Simulation summary

crystal & functional & remark & result \\
\hline
double-layer GaSiTe₃ & r2SCAN+rVV10 & - & interfacial normal stiffness 42.5 GPa/nm; interlayer shear stiffness 11.3 GPa/nm; vertical separation Δz from the lower layer's top atom to the upper layer's bottom atom 3.53 Å \\
double-layer PtTeSe & r2SCAN+rVV10 & - & interfacial normal stiffness 65.6 GPa/nm; interlayer shear stiffness 62.5 GPa/nm; vertical separation Δz from the lower layer's top atom to the upper layer's bottom atom 2.54 Å \\
double-layer MgCl₂ & r2SCAN+rVV10 & this method failed a lab check: normal stiffness & interfacial normal stiffness 41.9 GPa/nm \\
bilayer Re3Se4Cl & r2SCAN+rVV10 & this method failed a lab check: normal stiffness & interfacial normal stiffness 50.0 GPa/nm \\
bilayer CrCl₃ (space group 12) & r2SCAN+rVV10 & this method failed a lab check: normal stiffness & interfacial normal stiffness 49.3 GPa/nm \\
double-layer CoPtTe₄ & r2SCAN+rVV10 & - & interfacial normal stiffness 89.4 GPa/nm; interlayer shear stiffness 26.4 GPa/nm; vertical separation Δz from the lower layer's top atom to the upper layer's bottom atom 2.75 Å \\
double-layer FeCl₂ & r2SCAN+rVV10 & this method failed a lab check: normal stiffness & interfacial normal stiffness 46.9 GPa/nm \\
bilayer KF(H2O)2 & r2SCAN+rVV10 & this method failed a lab check: normal stiffness & interfacial normal stiffness 104 GPa/nm \\
double-layer ZrCl₂ & r2SCAN+rVV10 & this method failed a lab check: normal stiffness & interfacial normal stiffness 58.7 GPa/nm \\
double-layer Ta₂AgF₁₂ & r2SCAN+rVV10 & this method failed a lab check: normal stiffness & interfacial normal stiffness 49.7 GPa/nm \\
double-layer SnPO₃F & r2SCAN+rVV10 & this method failed a lab check: normal stiffness & interfacial normal stiffness 65.7 GPa/nm \\
double-layer MnAs₂Te₄ & r2SCAN+rVV10 & - & interfacial normal stiffness 31.3 GPa/nm; interlayer shear stiffness 14.7 GPa/nm; vertical separation Δz from the lower layer's top atom to the upper layer's bottom atom 3.16 Å \\
double-layer Ni₂SbTe₂ & r2SCAN+rVV10 & - & interfacial normal stiffness 45.4 GPa/nm; interlayer shear stiffness 29.2 GPa/nm; vertical separation Δz from the lower layer's top atom to the upper layer's bottom atom 2.97 Å \\
double-layer MnGeTe₃ & r2SCAN+rVV10 & - & interfacial normal stiffness 46.4 GPa/nm; interlayer shear stiffness 9.28 GPa/nm; vertical separation Δz from the lower layer's top atom to the upper layer's bottom atom 3.29 Å \\
double-layer Ta₃IrSe₈ & r2SCAN+rVV10 & - & interfacial normal stiffness 59.0 GPa/nm; interlayer shear stiffness 19.1 GPa/nm; vertical separation Δz from the lower layer's top atom to the upper layer's bottom atom 2.76 Å \\